Calculated properties

compound & symmetry & theory & remark & mixing energy relative to MnFe$_2$Si and MnRh$_2$Si in the Fm$\bar{3}$m structure [meV atom⁻¹] \\
\hline
manganese iron rhodium silicide Mn$_4$Fe$_7$RhSi$_4$ & P$\bar{4}$3m & PET-OMat-S (machine-learned potential) & doubtful: the cell and its end members may not have kept one structure & 15.53 \\